- ZrSe2 (P4_2/nmc): PBE volume 24 Å³/atom